Relaxed structures from a DFT study of a free-standing (001) film of 6 cation layers cut from monoclinic (P21/c) Hf0.5Zr0.5O2; Hf and Zr in alternate planes, 2×1 cell, bare, doped with 1 Ta for Hf and 1 N for O per 53 Å² cell

They can include metastable forms, forms that only their symmetry keeps from distorting, and reference structures, such as a clean host or a free molecule. Many lattices were held, and may come from another functional. Learned potentials proposed many of the starting structures, and made any amorphous part.

A film (11 Hf, 1 N, 47 O, 1 Ta and 12 Zr atoms), relaxed in r2SCAN+rVV10:
72
Lattice="10.2174 0 0 0 5.2076 0 0 0 29.3" pbc="T T F"
O 9.205 1.46 7.021
O 6.866 4.326 7.066
O 4.002 4.396 7.108
O 1.068 4.079 7.244
Zr 5.467 3.383 8.012
Hf 8.022 0.345 8.07
Zr 0.095 2.671 8.151
Hf 2.542 4.845 8.35
O 6.68 1.74 8.625
O 1.633 1.476 8.682
O 8.934 3.968 9.17
O 3.867 3.584 9.482
O 3.829 0.932 9.62
O 9.085 1.336 9.696
O 6.326 4.061 9.804
O 1.247 3.822 9.902
Hf 2.602 2.295 10.53
Hf 7.572 2.49 10.486
Zr 4.795 4.966 10.946
Zr 9.944 4.987 10.881
O 1.246 1.052 11.393
O 6.349 1.157 11.354
O 8.355 3.902 11.827
O 3.231 3.849 11.962
O 3.663 1.29 12.208
O 8.763 1.318 12.221
O 5.695 4.139 12.686
O 0.522 4.166 12.685
Hf 7.251 0.237 13.142
Hf 2.122 0.194 13.163
Zr 9.477 2.797 13.539
Zr 4.366 2.806 13.564
O 0.874 1.575 13.99
O 5.984 1.57 13.984
O 2.791 3.92 14.545
O 7.918 3.931 14.488
O 3.239 1.264 14.815
O 8.344 1.274 14.834
O 0.068 3.568 15.391
O 5.179 3.571 15.383
Hf 1.698 2.368 15.79
Hf 6.805 2.369 15.784
Zr 3.929 4.971 16.195
Zr 9.059 4.981 16.184
O 0.465 0.985 16.612
O 5.575 0.975 16.596
O 7.483 3.866 17.12
O 2.371 3.858 17.152
O 2.823 1.309 17.452
O 7.908 1.318 17.493
O 4.739 4.242 18.042
O 9.841 4.252 18.045
Hf 6.351 0.218 18.428
Hf 1.29 0.229 18.459
Zr 3.483 2.78 18.827
Zr 8.621 2.826 18.785
O 0.018 1.64 19.22
O 5.204 1.662 19.245
O 1.974 3.917 19.714
O 7.167 3.991 19.723
N 2.352 1.279 20.214
O 7.497 1.294 20.308
O 9.578 3.617 20.648
O 4.405 3.668 20.652
Ta 0.869 2.35 21.038
Hf 5.879 2.386 21.136
Zr 8.289 4.901 21.377
Zr 3.129 4.965 21.405
O 10.034 1.064 21.918
O 4.724 1.007 21.978
O 1.841 3.508 22.229
O 7.067 3.664 22.279

A film (11 Hf, 1 N, 47 O, 1 Ta and 12 Zr atoms), relaxed in r2SCAN+rVV10:
72
Lattice="10.2174 0 0 0 5.2076 0 0 0 29.4" pbc="T T F"
O 9.15 1.453 6.993
O 6.824 4.328 7.009
O 3.958 4.414 7.065
O 1.038 4.05 7.197
Hf 7.959 0.345 8.039
Zr 5.42 3.394 7.956
Zr 0.043 2.666 8.116
Hf 2.492 4.836 8.312
O 6.614 1.745 8.593
O 1.558 1.45 8.672
O 8.895 3.979 9.117
O 3.824 3.57 9.436
O 3.768 0.924 9.587
O 9.016 1.346 9.669
O 6.29 4.092 9.736
O 1.21 3.822 9.854
Hf 7.504 2.498 10.447
Hf 2.548 2.287 10.498
Zr 9.9 4.986 10.831
Zr 4.749 4.959 10.9
O 6.287 1.171 11.339
O 1.182 1.071 11.391
O 8.335 3.887 11.763
O 3.203 3.835 11.915
O 3.61 1.267 12.18
O 8.713 1.287 12.195
O 0.519 4.11 12.593
O 5.689 4.087 12.593
Hf 2.077 0.166 13.133
Hf 7.194 0.229 13.108
Zr 4.337 2.8 13.516
Zr 9.466 2.775 13.47
O 0.802 1.487 14.023
O 5.906 1.511 14.009
O 7.925 3.904 14.391
O 2.781 3.907 14.492
O 3.196 1.272 14.796
O 8.278 1.263 14.807
O 0.099 3.628 15.263
O 5.202 3.651 15.26
Hf 1.656 2.358 15.767
Hf 6.773 2.397 15.778
Zr 8.997 4.941 16.088
Zr 3.975 5.015 16.147
O 0.303 1.082 16.685
O 5.51 1.104 16.696
O 7.427 3.99 16.95
O 2.429 3.858 17.057
O 2.733 1.34 17.437
O 7.907 1.324 17.48
O 9.972 3.894 17.88
O 4.901 4.13 17.883
Hf 1.201 0.07 18.276
Hf 6.435 0.157 18.424
Zr 3.563 2.891 18.739
Zr 8.929 2.483 18.915
O 4.977 1.407 19.377
O 2.552 4.525 19.547
O 7.358 3.783 19.553
N 10.162 0.937 19.672
O 7.442 1.162 20.163
O 2.589 1.921 20.286
O 4.693 3.922 20.614
O 9.814 3.326 20.751
Ta 3.666 0.38 20.992
Hf 6.131 2.582 21.033
Zr 8.509 4.829 21.237
Zr 0.739 1.694 21.369
O 4.989 1.264 22.02
O 2.245 0.277 22.149
O 7.25 3.672 22.214
O 9.567 0.775 22.407

A film (11 Hf, 1 N, 47 O, 1 Ta and 12 Zr atoms), relaxed in r2SCAN+rVV10:
72
Lattice="10.2174 0 0 0 5.2076 0 0 0 29.3" pbc="T T F"
O 9.219 1.47 7.015
O 6.879 4.336 7.06
O 4.016 4.411 7.106
O 1.084 4.087 7.241
Zr 5.481 3.395 8.008
Hf 8.035 0.356 8.064
Zr 0.109 2.68 8.147
Hf 2.555 4.855 8.348
O 6.692 1.75 8.622
O 1.646 1.485 8.68
O 8.948 3.98 9.163
O 3.881 3.593 9.479
O 3.841 0.942 9.621
O 9.098 1.348 9.689
O 6.34 4.075 9.798
O 1.261 3.831 9.898
Hf 2.614 2.304 10.529
Hf 7.584 2.5 10.481
Zr 4.808 4.973 10.943
Zr 9.958 4.997 10.874
O 1.259 1.063 11.391
O 6.359 1.17 11.355
O 8.372 3.91 11.819
O 3.246 3.857 11.959
O 3.674 1.297 12.213
O 8.775 1.325 12.209
O 5.716 4.135 12.672
O 0.539 4.174 12.676
Hf 7.263 0.246 13.134
Hf 2.135 0.201 13.164
Zr 9.496 2.801 13.526
Zr 4.379 2.821 13.562
O 0.894 1.584 13.987
O 5.979 1.558 13.996
O 2.811 3.935 14.542
O 7.937 3.934 14.475
O 3.253 1.283 14.833
O 8.353 1.278 14.813
O 0.087 3.571 15.375
O 5.209 3.61 15.365
Hf 1.711 2.38 15.793
Hf 6.818 2.375 15.777
Zr 3.965 4.997 16.198
Zr 9.06 4.971 16.166
O 0.481 0.979 16.595
O 5.564 1.039 16.648
O 2.403 3.878 17.139
O 7.502 3.86 17.109
O 7.934 1.305 17.442
O 2.816 1.326 17.502
O 4.783 4.228 18.027
O 9.87 4.237 18.012
Hf 1.263 0.213 18.428
Hf 6.405 0.251 18.474
Zr 3.54 2.838 18.804
Zr 8.622 2.777 18.778
O 0.093 1.651 19.235
O 5.116 1.602 19.302
O 2.029 3.948 19.722
O 7.191 3.957 19.694
N 7.517 1.274 20.218
O 2.366 1.28 20.275
O 4.471 3.704 20.628
O 9.571 3.71 20.601
Hf 0.828 2.437 21.108
Zr 5.945 2.381 21.139
Ta 8.351 5.039 21.25
Zr 3.203 4.962 21.413
O 9.793 0.995 21.925
O 4.718 1.085 22.014
O 1.954 3.656 22.285
O 7.177 4.02 22.262

A film (11 Hf, 1 N, 47 O, 1 Ta and 12 Zr atoms), relaxed in r2SCAN+rVV10:
72
Lattice="10.2174 0 0 0 5.2076 0 0 0 29.2" pbc="T T F"
O 9.215 1.467 6.979
O 6.876 4.336 7.017
O 4.01 4.409 7.065
O 1.08 4.083 7.201
Hf 8.029 0.354 8.027
Zr 5.477 3.396 7.965
Zr 0.103 2.679 8.109
Hf 2.55 4.853 8.308
O 1.636 1.481 8.649
O 6.688 1.752 8.579
O 8.945 3.978 9.125
O 3.877 3.593 9.44
O 3.837 0.943 9.574
O 9.092 1.346 9.654
O 6.338 4.078 9.753
O 1.259 3.833 9.86
Hf 7.58 2.504 10.44
Hf 2.611 2.304 10.49
Zr 9.954 4.996 10.838
Zr 4.804 4.977 10.9
O 6.361 1.168 11.308
O 1.251 1.069 11.363
O 8.37 3.909 11.779
O 3.243 3.861 11.921
O 3.674 1.301 12.162
O 8.777 1.32 12.178
O 5.714 4.142 12.628
O 0.541 4.161 12.638
Hf 2.133 0.202 13.121
Hf 7.26 0.245 13.09
Zr 4.379 2.826 13.523
Zr 9.502 2.794 13.496
O 5.992 1.577 13.937
O 0.872 1.549 13.979
O 7.933 3.932 14.432
O 2.798 3.933 14.51
O 3.255 1.285 14.759
O 8.346 1.274 14.788
O 5.198 3.596 15.327
O 0.074 3.561 15.35
Hf 6.809 2.384 15.73
Hf 1.729 2.37 15.768
Zr 9.054 4.972 16.113
Zr 3.919 5.016 16.159
O 0.438 0.985 16.589
O 5.594 0.996 16.557
O 2.349 3.902 17.095
O 7.539 3.865 17.075
N 2.766 1.302 17.479
O 7.936 1.324 17.457
O 4.784 4.222 17.958
O 9.938 4.252 17.976
Ta 1.309 0.306 18.342
Hf 6.363 0.254 18.388
Zr 3.505 2.842 18.745
Zr 8.655 2.851 18.73
O 0.116 1.594 19.179
O 5.173 1.655 19.211
O 7.174 3.993 19.638
O 2.038 4.137 19.611
O 7.508 1.324 20.196
O 2.4 1.402 20.226
O 4.438 3.706 20.592
O 9.552 3.652 20.562
Hf 0.818 2.438 21.116
Hf 5.929 2.448 21.073
Zr 3.214 5.026 21.346
Zr 8.317 4.98 21.334
O 9.889 1.045 21.936
O 4.773 1.074 21.94
O 1.963 3.718 22.21
O 7.082 3.707 22.221

A film (11 Hf, 1 N, 47 O, 1 Ta and 12 Zr atoms), relaxed in r2SCAN+rVV10:
72
Lattice="10.2174 0 0 0 5.2076 0 0 0 29.2" pbc="T T F"
O 9.224 1.464 6.983
O 6.886 4.331 7.023
O 4.021 4.408 7.071
O 1.089 4.081 7.207
Hf 8.039 0.35 8.031
Zr 5.486 3.391 7.971
Zr 0.112 2.676 8.114
Hf 2.56 4.85 8.313
O 6.697 1.747 8.584
O 1.645 1.478 8.653
O 8.953 3.975 9.13
O 3.885 3.588 9.443
O 3.844 0.938 9.584
O 9.101 1.342 9.657
O 6.345 4.071 9.76
O 1.266 3.83 9.866
Hf 7.588 2.496 10.446
Hf 2.618 2.301 10.495
Zr 9.963 4.994 10.842
Zr 4.812 4.97 10.906
O 6.364 1.164 11.311
O 1.259 1.065 11.366
O 8.376 3.909 11.783
O 3.249 3.854 11.924
O 3.679 1.292 12.173
O 8.778 1.325 12.179
O 5.719 4.139 12.636
O 0.544 4.165 12.645
Hf 2.137 0.201 13.129
Hf 7.269 0.241 13.1
Zr 4.389 2.812 13.522
Zr 9.491 2.804 13.498
O 6.007 1.576 13.94
O 0.873 1.56 13.974
O 7.94 3.937 14.44
O 2.808 3.924 14.502
O 3.251 1.28 14.782
O 8.369 1.28 14.793
O 5.208 3.59 15.326
O 0.082 3.576 15.354
Hf 1.711 2.385 15.746
Hf 6.831 2.379 15.741
Zr 3.954 4.97 16.151
Zr 9.085 5 16.153
O 5.571 1.007 16.539
O 0.501 0.992 16.627
O 2.376 3.866 17.102
O 7.539 3.883 17.068
O 2.779 1.285 17.432
O 7.913 1.339 17.427
O 4.748 4.263 17.97
O 9.912 4.291 18.027
Hf 6.345 0.266 18.39
Ta 1.294 0.309 18.47
Zr 8.605 2.864 18.75
Zr 3.467 2.811 18.782
O 10.196 1.553 19.149
O 5.167 1.691 19.162
O 1.908 3.996 19.598
O 7.111 3.996 19.636
N 2.32 1.281 20.049
O 7.461 1.325 20.177
O 9.49 3.632 20.561
O 4.377 3.7 20.551
Hf 0.809 2.418 21.067
Hf 5.892 2.469 21.062
Zr 3.155 5.034 21.336
Zr 8.291 4.988 21.337
O 9.844 1.029 21.912
O 4.731 1.083 21.903
O 1.918 3.683 22.19
O 7.032 3.712 22.217

A film (11 Hf, 1 N, 47 O, 1 Ta and 12 Zr atoms), relaxed in r2SCAN+rVV10:
72
Lattice="10.2174 0 0 0 5.2076 0 0 0 29.3" pbc="T T F"
O 9.21 1.458 6.999
O 6.87 4.323 7.044
O 4.007 4.396 7.085
O 1.073 4.077 7.221
Hf 8.027 0.343 8.047
Zr 5.47 3.38 7.988
Zr 0.101 2.669 8.128
Hf 2.547 4.843 8.327
O 6.683 1.736 8.602
O 1.639 1.475 8.658
O 8.938 3.966 9.147
O 3.871 3.581 9.458
O 3.834 0.93 9.6
O 9.089 1.334 9.674
O 6.329 4.057 9.782
O 1.251 3.818 9.877
Hf 2.605 2.293 10.508
Hf 7.574 2.487 10.463
Zr 4.8 4.963 10.924
Zr 9.947 4.982 10.857
O 6.354 1.153 11.333
O 1.25 1.048 11.367
O 8.359 3.895 11.804
O 3.237 3.843 11.936
O 3.666 1.285 12.19
O 8.77 1.308 12.203
O 5.698 4.138 12.669
O 0.529 4.158 12.655
Hf 2.123 0.188 13.139
Hf 7.257 0.232 13.123
Zr 4.371 2.802 13.539
Zr 9.485 2.791 13.514
O 0.886 1.572 13.965
O 5.989 1.566 13.96
O 2.8 3.921 14.514
O 7.927 3.926 14.461
O 3.247 1.263 14.804
O 8.349 1.275 14.825
O 5.171 3.546 15.374
O 0.088 3.573 15.352
Hf 1.708 2.368 15.771
Hf 6.802 2.356 15.768
Zr 3.939 4.977 16.168
Zr 9.063 4.961 16.157
O 5.608 0.927 16.565
O 0.464 0.989 16.575
O 2.428 3.837 17.119
O 7.485 3.856 17.082
O 2.821 1.299 17.464
O 7.866 1.273 17.519
O 9.864 4.245 17.986
O 4.806 4.262 18.025
Hf 1.23 0.257 18.432
Ta 6.378 0.218 18.452
Zr 3.507 2.822 18.794
Zr 8.576 2.869 18.815
O 5.2 1.564 19.176
O 0.059 1.671 19.22
O 2.045 4.004 19.666
N 7.075 4.093 19.674
O 2.395 1.333 20.198
O 7.518 1.403 20.205
O 4.393 3.608 20.596
O 9.546 3.709 20.605
Hf 0.803 2.445 21.107
Hf 5.971 2.481 21.112
Zr 3.212 4.985 21.363
Zr 8.26 4.987 21.359
O 4.807 1.022 21.901
O 9.861 1.072 21.928
O 1.969 3.707 22.247
O 7.084 3.666 22.301

A film (11 Hf, 1 N, 47 O, 1 Ta and 12 Zr atoms), relaxed in r2SCAN+rVV10:
72
Lattice="10.2174 0 0 0 5.2076 0 0 0 29.2" pbc="T T F"
O 9.205 1.467 6.978
O 6.87 4.341 7.006
O 4.001 4.411 7.06
O 1.075 4.078 7.199
Hf 8.017 0.356 8.026
Zr 5.47 3.401 7.955
Zr 0.09 2.681 8.108
Hf 2.543 4.854 8.307
O 6.678 1.758 8.575
O 1.614 1.477 8.66
O 8.939 3.986 9.12
O 3.871 3.59 9.436
O 3.824 0.938 9.566
O 9.079 1.355 9.651
O 6.332 4.088 9.738
O 1.254 3.846 9.862
Hf 7.567 2.512 10.433
Hf 2.602 2.303 10.482
Zr 9.956 5.015 10.835
Zr 4.794 4.969 10.899
O 6.35 1.169 11.299
O 1.231 1.103 11.384
O 8.362 3.926 11.766
O 3.227 3.86 11.927
O 3.672 1.294 12.139
O 8.756 1.343 12.17
O 5.71 4.137 12.616
O 0.516 4.197 12.647
Hf 2.142 0.22 13.135
Hf 7.242 0.247 13.073
Zr 4.337 2.793 13.525
Zr 9.481 2.818 13.469
O 5.986 1.574 13.933
O 0.84 1.588 13.982
O 7.957 3.944 14.434
O 2.748 3.903 14.497
N 3.183 1.308 14.811
O 8.346 1.28 14.784
O 0.135 3.559 15.338
O 5.206 3.614 15.3
Ta 1.743 2.306 15.707
Hf 6.797 2.367 15.72
Zr 3.918 4.98 16.106
Zr 9.064 4.965 16.088
O 0.511 1.021 16.523
O 5.574 0.992 16.557
O 2.373 3.749 17.031
O 7.508 3.867 17.046
O 7.934 1.311 17.429
O 2.791 1.266 17.456
O 9.861 4.254 17.945
O 4.741 4.227 17.971
Hf 1.244 0.222 18.412
Hf 6.368 0.223 18.369
Zr 3.531 2.805 18.741
Zr 8.628 2.828 18.727
O 0.054 1.635 19.186
O 5.157 1.611 19.199
O 2.046 3.969 19.635
O 7.142 3.961 19.635
O 2.366 1.288 20.196
O 7.488 1.29 20.17
O 4.435 3.647 20.577
O 9.556 3.68 20.553
Hf 0.81 2.419 21.079
Hf 5.928 2.406 21.074
Zr 3.203 4.96 21.346
Zr 8.302 4.964 21.338
O 4.768 1.022 21.925
O 9.857 1.042 21.92
O 1.958 3.671 22.222
O 7.08 3.658 22.217

A film (11 Hf, 1 N, 47 O, 1 Ta and 12 Zr atoms), relaxed in r2SCAN+rVV10:
72
Lattice="10.2174 0 0 0 5.2076 0 0 0 29.2" pbc="T T F"
O 9.214 1.455 6.976
O 6.875 4.316 7.033
O 4.011 4.37 7.062
O 1.073 4.077 7.199
Hf 8.037 0.337 8.029
Zr 5.478 3.368 7.977
Zr 0.104 2.667 8.105
Hf 2.555 4.837 8.301
O 1.645 1.472 8.634
O 6.696 1.73 8.586
O 8.943 3.958 9.134
O 3.879 3.58 9.441
O 3.842 0.924 9.565
O 9.103 1.328 9.651
O 6.335 4.047 9.772
O 1.26 3.821 9.852
Hf 7.593 2.485 10.445
Hf 2.607 2.286 10.474
Zr 9.965 4.984 10.844
Zr 4.804 4.957 10.903
O 6.358 1.155 11.308
O 1.257 1.054 11.355
O 8.359 3.907 11.792
O 3.234 3.842 11.92
O 3.676 1.294 12.138
O 8.768 1.322 12.172
O 0.539 4.155 12.638
O 5.681 4.173 12.669
Hf 2.159 0.195 13.135
Hf 7.246 0.249 13.09
Zr 4.343 2.777 13.512
Zr 9.488 2.806 13.484
O 0.862 1.553 13.94
O 6.028 1.649 13.927
O 7.906 3.931 14.449
O 2.816 3.89 14.508
N 3.307 1.176 14.813
O 8.342 1.279 14.798
O 0.08 3.59 15.311
O 5.15 3.658 15.374
Zr 1.735 2.332 15.724
Hf 6.809 2.389 15.728
Ta 3.919 5.003 16.079
Zr 9.065 4.97 16.108
O 5.53 0.952 16.497
O 0.452 0.988 16.585
O 2.451 3.93 17.032
O 7.488 3.889 17.067
O 7.875 1.346 17.422
O 2.842 1.301 17.456
O 4.722 4.303 17.945
O 9.876 4.215 17.962
Hf 1.251 0.24 18.396
Hf 6.365 0.234 18.371
Zr 3.538 2.848 18.733
Zr 8.623 2.833 18.744
O 0.031 1.622 19.21
O 5.189 1.68 19.157
O 2.03 3.961 19.633
O 7.137 3.988 19.644
O 2.366 1.295 20.182
O 7.486 1.308 20.184
O 4.438 3.683 20.556
O 9.542 3.679 20.574
Hf 0.809 2.424 21.078
Hf 5.93 2.436 21.066
Zr 3.191 4.975 21.341
Zr 8.304 4.982 21.35
O 4.759 1.049 21.898
O 9.863 1.048 21.936
O 1.963 3.676 22.221
O 7.069 3.681 22.224

A film (11 Hf, 1 N, 47 O, 1 Ta and 12 Zr atoms), relaxed in r2SCAN+rVV10:
72
Lattice="10.2174 0 0 0 5.2076 0 0 0 29.2" pbc="T T F"
O 9.192 1.398 6.986
O 6.845 4.304 7
O 3.981 4.335 7.051
O 1.078 4.004 7.194
Hf 7.99 0.3 8.037
Zr 5.457 3.36 7.966
Zr 0.083 2.614 8.105
Hf 2.533 4.799 8.301
O 6.679 1.733 8.582
O 1.585 1.399 8.685
O 8.936 3.931 9.111
O 3.849 0.933 9.504
O 3.872 3.579 9.453
O 9.071 1.306 9.657
O 6.346 4.082 9.725
O 1.246 3.79 9.857
Hf 7.57 2.5 10.417
Hf 2.627 2.259 10.483
Zr 9.968 4.968 10.81
Zr 4.773 4.995 10.898
O 6.373 1.154 11.3
O 1.243 1.034 11.378
O 8.415 3.887 11.77
O 3.197 3.881 11.906
N 3.633 1.257 12.182
O 8.789 1.312 12.177
O 5.739 4.097 12.578
O 0.597 4.193 12.646
Hf 7.258 0.245 13.063
Ta 2.194 0.258 13.075
Zr 9.508 2.809 13.447
Zr 4.373 2.811 13.458
O 0.943 1.542 13.891
O 6 1.562 13.93
O 7.946 3.933 14.408
O 2.795 4.015 14.428
O 3.234 1.298 14.772
O 8.375 1.283 14.764
O 0.082 3.54 15.307
O 5.183 3.578 15.313
Hf 1.707 2.377 15.74
Hf 6.823 2.376 15.705
Zr 3.966 4.991 16.115
Zr 9.066 4.973 16.09
O 0.493 0.972 16.52
O 5.59 1 16.542
O 7.511 3.873 17.04
O 2.41 3.863 17.052
O 2.825 1.318 17.429
O 7.942 1.318 17.415
O 9.885 4.229 17.938
O 4.775 4.241 17.954
Hf 1.275 0.226 18.374
Hf 6.392 0.235 18.372
Zr 3.545 2.827 18.736
Zr 8.648 2.827 18.725
O 0.071 1.632 19.173
O 5.18 1.632 19.183
O 2.055 3.974 19.635
O 7.164 3.974 19.63
O 2.394 1.298 20.173
O 7.504 1.297 20.164
O 4.456 3.67 20.564
O 9.568 3.674 20.551
Hf 0.833 2.421 21.062
Hf 5.943 2.418 21.065
Zr 3.213 4.97 21.338
Zr 8.323 4.968 21.331
O 4.779 1.038 21.913
O 9.885 1.041 21.906
O 1.98 3.67 22.214
O 7.095 3.667 22.211
